We ran DFT-PBEsol on In2GaP2Sb(010) surface (#8) (8.4 Å thick film) and found that its surface energy is 0.54 J/m2. We ran DFT-r2SCAN on Cd replacing Al (site 3 of 4) in Ti2TaAl9 (#2) (on 1 of 18 sublattice sites) and found that its substitution energy is 1.44 eV. When K8CaSe9 (#1) (closely spaced impurity pair) is calculated with DFT (LDA) (remark: doubtful: it includes the strain energy of another functional's geometry), the interaction energy of the pair (negative for attraction) is -0.113 eV. When the (101) surface of NiCuIn4 (P4/mmm) (14.3 Å film) is calculated with DFT-HSE06 (remark: doubtful), the density of states within about 0.2 eV of the Fermi level is 0.402 states/eV per atom. We ran SevenNet-0 (machine-learned potential) on the (110) surface of TiRhAs (F-43m) (8.2 Å film) and found that its surface energy is 1.08 J/m2. When a neutral S vacancy defect (site 3 of 3) in ordered PbS0.6Se0.2Te0.2 (#44) (30-atom supercell, referenced to the pure elements) is calculated with MACE-MPA-0 (machine-learned potential), the formation energy is 1.94 eV. When a neutral Ti vacancy (next to 6 Au, 6 Ti and 2 Zr) in ZrTi3Au4 (P4mm) (32-atom cell) is calculated with DFT-HSE06, the density of states within about 0.4 eV of the Fermi level is 0.501 states/eV per atom. When Fe replacing Co in CoPtGe2 (#11) (on 1 of 8 sublattice sites) is calculated with vdW-DF2 (remark: doubtful: it includes the strain energy of another functional's geometry), the substitution energy is 0.35 eV. We ran rMS-RPBEl on Mo replacing Nb (site 3 of 3) in Nb3WV2C6 (#6) (on 1 of 6 sublattice sites) (remark: doubtful: it includes the strain energy of another functional's geometry) and found that its substitution energy is 1.49 eV. We ran DFT-r2SCAN on orthorhombic yttrium nickelate perovskite and found that its volume is 10.5 Å³/atom. When the (100) surface of Cr2MnZnF8 (C2/m) (6.8 Å film) is calculated with DFT-HSE06 (remark: not the ground state), the electron affinity is 2.54 eV. When LaFI2 (#194) is calculated with TASK (remark: doubtful: the run may have ended in a false, metastable or unconverged electronic or spin state), the mean electron effective mass is 2.19 m_e. When a neutral Ru vacancy defect in Ta2Ru (#63) (36-atom simulation cell) is calculated with DFT-r2SCAN, the mean outward shift of the defect site's first shell of neighbours is -0.074 Å and the largest shift of a host atom is 0.096 Å. When the (010) surface of Mg2PtPd3 (Cmmm) (6.1 Å film) is calculated with HSEsol (remark: doubtful: it includes the strain energy of another functional's geometry), the surface energy is 1.49 J/m2. When Ta3Nb2 (I4/mmm) is calculated with DFT-PBEsol, the density of states within about 0.4 eV of the Fermi level is 1.358 states/eV per atom. When a neutral interstitial O atom in MnPt7 (#139) (32-atom simulation cell) is calculated with HSE03, the density of states within about 0.4 eV of the Fermi level is 0.764 states/eV per atom, the spin polarisation near the Fermi level is -2.56 % and the largest spin moment on one atom is 4.393 μB. We ran TM on LaIrAl(10-10) surface (#189) (6.1 Å thick film) (remark: doubtful: it includes the strain energy of another functional's geometry) and found that its surface energy is 1.38 J/m2. When Cu replacing Ni in Ti2NiB2 (#127) (on 1 of 8 sublattice sites) is calculated with DFT-HSE06, the density of states within about 0.4 eV of the Fermi level is 0.385 states/eV per atom. We ran SCAN+rVV10 on La3YTe4O4 (#5) (remark: doubtful: it includes the strain energy of another functional's geometry) and found that its energy of mixing from LaTeO and YTeO in the Cmce structure is 5.577 meV/atom. We ran PET-OMat-S (machine-learned potential) on V substituting for Ge in Sc5Ge3 (P63/mcm) (1 in 12) and found that its substitution energy is 3.61 eV. We ran r2SCAN+rVV10 on P substituting for Te (5-fold site) in TaCoTe2 (P21/c) (1 in 16) (remark: doubtful: it includes the strain energy of another functional's geometry) and found that its substitution energy is -0.29 eV. We ran DFT-PBEsol on a neutral Pt interstitial in SrMg2PtGe (I4mm) (25-atom cell) and found that its density of states within about 0.4 eV of the Fermi level is 0.452 states/eV per atom. We ran DFT (LDA) on a neutral Mn vacancy defect in ScMnAsO (#129) (32-atom simulation cell) (remark: doubtful) and found that its net spin moment of the cell is 21.86 μB. When silver sesquioxide (Ag2O3) (#43) is calculated with DFT (LDA) (remark: doubtful: it includes the strain energy of another functional's geometry), the formation energy is -0.21 eV/atom. In the lab, it shows a formation enthalpy of 33.9 kJ/mol (298 K). When Sr2ZnNAs(100) surface (#11) (19.5 Å thick film) is calculated with DFT-HSE06, the ionization energy is 2.49 eV. When a neutral Cu-on-Na antisite in RbNaCuP (P21/m) (32-atom cell, from the pure elements) is calculated with DFT-r2SCAN, the formation energy is 1.08 eV. When the (100) surface of BaRhGe3 (I4mm) (4.5 Å film) is calculated with DFT-PBEsol, the surface energy is 0.93 J/m2. When a neutral Cd vacancy defect (next to 1 S and 3 Se) in ordered Cd0.4Zn0.6S0.6Se0.4 (#8) (30-atom simulation cell) is calculated with DFT-PBEsol (remark: doubtful), the net spin moment of the cell is 0.180 μB and the largest spin moment on one atom is 0.024 μB. When a neutral Sn interstitial in ordered AgSn0.5Si0.5Te2 (#42) (32-atom simulation cell) is calculated with DFT-HSE06, the computed widest gap near the Fermi level is 0.622 eV and the computed gap between filled and empty levels is 0.622 eV. When Hf substituting for Ca (next to 3 Ir and 10 Sn) in Ca2RuIrSn4 (Amm2) (1 in 8) is calculated with DFT-r2SCAN, the lattice constant a is 7.593 Å, the lattice constant b is 4.292 Å, the lattice constant c is 10.77 Å, the mean distance from the doped site to its 13 nearest neighbours is 3.269 Å and the change in volume per atom is -1.702 %. We ran DFT-r2SCAN on a neutral Ar interstitial in Rh2Cd5 (Pbam) (28-atom cell) and found that its largest shift of a host atom is 0.292 Å. When TiPd2(001) surface (#139) (4.3 Å thick film) is calculated with optB88-vdW, the work function is 4.84 eV.